DFT results

| Crystal | System | Method | Remark | ΔETS relative to the clean surface (gas-phase reference for both) [eV] |
|---|---|---|---|---|
| CH3OH* → CH3O* + H* on ethylbenzene-precovered Ru(0001) (1.3 molecules/nm²) | 1.59 nm² cell, PhEt: ethylbenzene | r2SCAN+rVV10//rev-vdW-DF2 | the same calculation in rev-vdW-DF2 missed its lab check on clean surfaces' barriers; the clean surface's cell may differ in width | -0.06 |
| MoF* → Mo* + F* on C-precovered Mo(110) (8.9 C/nm²) | slab area 1.12 × 10⁻¹⁴ cm² per cell | r2SCAN+rVV10//rev-vdW-DF2 | the same calculation in rev-vdW-DF2 missed its lab check on clean surfaces' barriers; the layer has a lower arrangement that the search missed; the barrier may be too high, as the path starts above the reactants' lowest state; the surface itself rearranges; the layer rearranges into a higher form than its reference, and a lower one may exist; may include a further rebuilding of the surface; the barrier may be too low, as DFT didn't follow the whole path | -0.99 |
| the reaction CH2* → CH* + H* on Ir(111) precovered with 5.8 I per nm² | 1.03 nm² cell | rev-vdW-DF2 | this method missed its lab check on clean surfaces' barriers; the saddle is mainly another motion than the bond's breaking; the clean surface's value is doubtful | 0.49 |
| reaction Rh(acac)3* + H* → Rh(acac)2* + Hacac* on Rh(111) precovered with 7.6 H per nm² | 1.57 nm² cell, Hacac: acetylacetone (enol), acac: acetylacetonate | rev-vdW-DF2 | this method missed its lab check on clean surfaces' barriers; the barrier may be too high, as the path starts above the reactants' lowest state; DFT didn't follow the whole path; the clean surface's cell may differ in width; the clean surface's value is doubtful | 0.60 |